First-principles data

formula  symmetry  theory  formation energy from the elements [eV per atom]  experimental value
ordered CoZnGa0.5Al1.5  C2/m  DFT-PBE  -0.30  -
AgMnCl3  Pm-3m  r2SCAN+U+rVV10  -0.97  -
ThMg2C2  P-3m1  DFT-r2SCAN  -0.10  -
MnV4O5  R-3m  r2SCAN+U  -2.07  -
Tl2TiCl6  Fm-3m  DFT-r2SCAN  -1.62  formation enthalpy = -1330 kJ/mol, or -1.532 eV/atom
ordered Cs0.25Rb0.5K0.25S  Pmm2  r2SCAN+rVV10  -1.09  -
CaPuF6  Amm2  DFT-r2SCAN  -3.96  -
CdAu2SiTe4  I-4  r2SCAN+rVV10  -0.10  -
Cs2NiP2  Cmcm  DFT-PBE  -0.48  -
Mg4CoNi3Si4  Pm  DFT-r2SCAN  -0.38  -
TiS3  P21/m  DFT-HSE06  -1.09  -
defect chalcopyrite HgAl2Te4  -  rev-vdW-DF2  -0.36  -
La2Ni3Rh  R-3m  DFT-PBE  -0.43  -
Li9Rh4Cd2In5  R3m  r2SCAN+rVV10  -0.33  -
Li10Ti3Si2O15  Cc  DFT-r2SCAN  -2.77  -
CaGeF6  Imma  DFT-r2SCAN  -3.19  -
KBaAl4Si4  P4/mmm  DFT-r2SCAN  -0.19  -
YAB (YAB)  -  DFT-PBE  -2.81  -
Na3Fe2N4  P-1  DFT-r2SCAN  -0.17  -
Pd4CuGaAs  P4/mmm  DFT-r2SCAN  -0.42  -
EuIrGa  Pnma  DFT-r2SCAN  -0.69  -
FeSCl  Pca2_1  r2SCAN+rVV10  -0.73  -
Zn2(BO3)Br  R-3c  DFT-r2SCAN  -1.85  -
Heusler LiAg2Sn  Fm-3m  DFT-PBE  -0.23  -
Rh2SbTe2  C2/m  r2SCAN+rVV10  -0.45  -
AgHF3  Pnma  DFT-r2SCAN  -1.43  -
Cu2NiO4  P-1  r2SCAN+U  -0.78  -
beta-MgAgSb  P4/nmm  r2SCAN+rVV10  -0.23  -
N2S3O  Cc  r2SCAN+D4  0.11  -
MnVO3(SO4)  P1  r2SCAN+U+rVV10  -1.88  -
NaMoH5  P4/nmm  DFT-PBE  0.00  -
Ti2Fe2Co2InSn  R-3m  DFT-r2SCAN  -0.18  -